{"formula": "OH-functionalized Si(100)-(2×1) with one OH/H pair on each dimer, identically oriented throughout the row", "case": "reaction O-H* + SiCl4 → O-SiCl3* + HCl (first ligand exchange), calculated in a cell of 1.18 square nanometers", "xc": "rev-vdW-DF2//r2SCAN+rVV10", "remark": "not checked against measurements", "initial-state adsorption energy ΔE_ads (negative if energetically favourable) [eV]": -0.36, "E(separated products) − E(separated reactants) [eV]": -0.52, "energy of the adsorbed products relative to the separated reactants, prior to desorption [eV]": -0.72, "desorption energy of the gas-phase product [eV]": 0.20}